Calculated properties

[DFT (r2SCAN)] K₃NaTh₂O₆ [C2/c, no. 15]: elastic constant (C46) = 4.1 GPa